First-principles data

With MACE-MPA-0 (machine-learned potential), we obtain for the Fe-W-Co-Ni compound Fe3WCo2Ni2 in Cmm2, #35 a formation energy from the elements of 0.02 eV per atom.
Calculations on Cr substituting for V in VCuO4 in Imma (25% Cr) with DFT-LDA yield a DOS within ~0.4 eV of EF of 0.354 states/eV per atom, a net magnetic moment of the simulation cell (spin only) of 0.000 μB and a largest local spin magnetic moment μ_spin of 0.000 μB.
Calculations on a (110)-oriented surface of W (film 6.7 angstroms in thickness) with GGA-PBE yield a γ_surf of 3.41 J m⁻². In experiments on W (Im-3m), the mean surface energy is 2.8 J/m² (crystal-vapor).
With HSE06@PBE, we obtain for a two-dimensional (2D) nanosheet of tin fluoride (SnF4) in I4/mmm, #139 (2 monolayers) an ionization potential (IP) of 12.60 eV.
With GGA-PBE, we obtain for N substituting for C in Nb2C in P-3m1 (1 in 9) a substitutional energy of -1.10 eV.
With GGA-PBE, we obtain for an iron-for-cobalt substitution (FeCo) in manganese cobalt antimonide (MnCoSb4) in P2/m, #10 (1-in-4 replacement) an a-axis length of 5.766 Å, a b-axis lattice constant of 3.365 Å, a unit-cell edge length c of 6.580 Å, an average bond length at the dopant site (6 nearest neighbors) of 2.566 Å and a relative change in mean atomic volume of -0.092 %.
Calculations on a gallium-for-germanium substitution (GaGe) in a sheet of ordered Sn0.5Ge0.5SSe (x_Ga = 16.7%) with r2SCAN meta-GGA (remark: doubtful) yield a workfunction of 6.46 eV.
With MACE-MPA-0 (machine-learned potential), we obtain for a neutral oxygen vacancy (VO) (next to 4 Mg and 2 Zn) in magnesium zinc oxide (Mg2ZnO3) in P21/m, #11 (24-atom supercell, referenced to the pure elements) a ΔEf of 6.04 eV.
With GGA-PBEsol, we obtain for a (010)-oriented surface of lead zinc sulfide (PbZnS2) in Cm, #8 (film 3.7 angstroms in thickness) a γ_surf of 0.11 J m⁻².
With PBE+D4, we obtain for a (100)-oriented surface of Na2O3Te in Pma2, #28 (film 21.2 angstroms in thickness) an electron affinity (EA) of 1.49 eV.
Calculations on TiTaV2O8 in P2/m with GGA-PBE yield a net magnetization of 0.25 μB per atom.
Calculations on a (100)-oriented surface of Pd-Ni compound Pd2Ni3 in C2/m, #12 (film 3.7 angstroms in thickness) with EAM (force field) yield a γ_surf of 1.82 J m⁻².
Calculations on an aluminum-for-magnesium substitution (AlMg) in ordered Mg0.5Zn0.5Cl2 in P-4m2, #115 (1-in-4 replacement) with rev-vdW-DF2 (remark: doubtful) yield a net magnetic moment of the simulation cell (spin only) of 0.112 μB and a largest local spin magnetic moment μ_spin of 0.029 μB.
With PBE+D3(BJ), we obtain for a two-dimensional (2D) nanosheet of platinum sulfide (PtS2) in P-3m1, #164 (2 monolayers) a mean nearest-neighbour distance of 2.391 Å, an out-of-plane distance between the outermost atoms of 7.242 Å and an average interlayer distance d of 4.780 Å.
With PW91, we obtain for a fluorine-for-oxygen substitution (FO) (site 4 of 5) in ordered Mg0.4Zn0.6O in R3m, #160 (1-in-15 replacement) (remark: doubtful: it includes the strain energy of another functional's geometry) a substitutional energy of 0.07 eV.
Calculations on matlockite-type BrFPb with HSE06@PBE yield a calculated band-gap energy of 3.43 eV.
Calculations on a selenium-for-nitrogen substitution (SeN) (site 1 of 2) in β-N4Si3 (1-in-16 replacement) with DFT-LDA (remark: doubtful: the moment doesn't fit the electron count, so bands are partly filled on this k-mesh) yield a net magnetic moment of the simulation cell (spin only) of 0.500 μB and a largest local spin magnetic moment μ_spin of 0.140 μB.
Calculations on a magnesium-for-gold substitution (MgAu) (next to 8 Cu and 4 Pd) in Pd-Au-Cu compound PdAu2Cu5 in P4/mmm, #123 (1-in-8 replacement) with MACE-MPA-0 (machine-learned potential) yield a substitutional energy of -0.71 eV.
Calculations on ordered Ta0.5Nb0.5N in Pc, #7 with SevenNet-0 (machine-learned potential) yield a formation energy from the elements of -0.98 eV per atom.
With GGA-PBEsol, we obtain for a (100)-oriented surface of Ca-Zr-Al-Pb compound CaZrAl2Pb2 in I4mm, #107 (film 8.5 angstroms in thickness) (remark: doubtful: it includes the strain energy of another functional's geometry) a γ_surf of 0.98 J m⁻².
Calculations on ordered Ga0.75Al0.25N in Cm, #8 with DFT-LDA yield a V/N of 10.9 Å³/atom.
Calculations on a neutral lithium vacancy (VLi) (next to 6 Li, 3 N and 1 O) in Li16N8Nb2O in R-3, #148 (27-atom supercell, referenced to the pure elements) with GGA-PBE yield a ΔEf of 2.57 eV.
Calculations on ordered AlAs0.5P0.5 in P-4m2, #115 with GFN1-xTB (tight binding) yield a G_VRH of 33.43 GPa, a Young's modulus E in the Hill approximation of 86.36 GPa, a mixing energy relative to AlAs and AlP in the F-43m structure of -28.20 meV per atom, a νH of 0.292, a longitudinal wave speed cL in a polycrystal of 6.061 km s⁻¹ and an isotropic aggregate VS of 3.287 km s⁻¹.
Calculations on a neutral tellurium vacancy (VTe) (site 8 of 9) in a sheet of Bi2Sb4Te9 (30-atom supercell, referenced to the pure elements) with GGA-PBEsol yield a ΔEf of 1.27 eV.